Simulation summary

Calculations on MoSeTe3W (No. 187) with r2SCAN+rVV10 shifted to the HSE06 gap yield an ordinary refractive index at 589 nm of 4.65 and a refractive index along the c axis at 589 nm of 3.98. Calculations on CaPd4Sc3 (No. 123) with r2SCAN yield a L* value of 74, a CIE a* of 8, a CIELAB b* (+ yellow, − blue) of 13 and a C* (CIELAB color) of 16. Calculations on I3Nb (No. 12) with r2SCAN+rVV10 yield a volume per atom of 36 Å3/atom. Calculations on As2Ba3O16P4 (No. 15) with r2SCAN shifted to the HSE06 gap yield a n∞ of 1.70, an ε∞ of 2.89, a refractive index at a wavelength of 589 nm of 1.72, a long-wavelength birefringence of 0.033, a birefringence (λ = 589 nm) of 0.037 and an Abbe no. of 56. Calculations on GaMg4Pt2Si (No. 187) with r2SCAN yield a platinum 5d density of states at the Fermi energy per eV per platinum atom of 0.11, a gallium 4s density of states at the Fermi energy per eV per gallium atom of 0.041, a gallium 4p density of states at the Fermi energy per eV per gallium atom of 0.30 and a silicon 3p density of states at the Fermi energy per eV per silicon atom of 0.28. Calculations on Br6InK3 (No. 14) with r2SCAN+rVV10 yield a mean K Bader volume of 21.9 Å³, a mean In Bader volume of 15.1 Å³ and a mean Br Bader volume of 42.0 Å³. With r2SCAN+rVV10, we obtain for C2H5N5 (No. 144) a density of states effective mass for electrons of 14 m0, a NC (300 K) of 1.3e+21 per cm³, an energy of the next conduction band above the lowest one of 0.01 eV, an effective mass of a hole (m*h) of 9.5 m0, a mdh* of 14 m0 and a valence band effective density of states Nv at 300 K of 1.3e+21 per cm³. Calculations on MgO8Si2Sr3 (No. 164) with r2SCAN shifted to the HSE06 gap yield an ordinary refractive index at 589 nm of 1.73 and a refractive index along the c axis at 589 nm of 1.76. With r2SCAN shifted to the HSE06 gap, we obtain for AsLiO4Rb2 (No. 36) a direct optical absorption onset E_onset at 1 μm⁻¹ of 6.39 eV, a calculated absorption onset relative to the band gap of 0.71 eV, a direct optical absorption onset E_onset at 10 μm⁻¹ of 6.90 eV, a direct absorption coefficient at 589 nm of 0.00 per μm and a limiting efficiency of a 0.5-micrometre-thick solar cell based on the direct absorption spectrum of 0.0 %. Calculations on GeMn3Rh4 (No. 139) with r2SCAN yield a per-atom electron population of the occupied Ge(4p) states of 2.9 and an occupied Ge 4p band center relative to the Fermi level of -4.36 eV. With r2SCAN+rVV10, we obtain for CsAgIn2I8 (P-3) a per-atom electron population of the occupied In(5p) states of 1.6, a per-atom electron population of the occupied I(5p) states of 5.3 and an occupied I 5p band centre relative to the VBM of -1.67 eV. With r2SCAN, we obtain for CeGe2O7Sr (No. 5) a dNN(Ge–O) of 1.74 Å, a dNN(Ce–O) of 2.21 Å and a dNN(Sr–O) of 2.45 Å. Calculations on KNiS4U2 (No. 63) with r2SCAN yield an abs(m_spin) on Ni (SOC) of 0.18 μ_B, an abs(m_spin) on U (SOC) of 2.07 μ_B and a net spin magnetic moment including spin–orbit interaction of 4.76 μB per formula unit. Calculations on CrHf2Pt (No. 123) with r2SCAN yield an abs(m_spin) on Cr (SOC) of 1.22 μ_B and a net spin magnetic moment including spin–orbit interaction of 0.76 μB per formula unit. With r2SCAN+rVV10, we obtain for Ba8Cl4P3Rh (No. 166) an effective mass of electrons of 0.94 m0. Calculations on Ag2Mg3Pd (No. 164) with r2SCAN yield a per-atom electron population of the occupied Pd(4d) states of 9.7, an occupied Pd 4d band center relative to the Fermi level of -3.01 eV, a per-atom electron population of the occupied Ag(4d) states of 9.9 and an occupied Ag 4d band center relative to the Fermi level of -5.45 eV.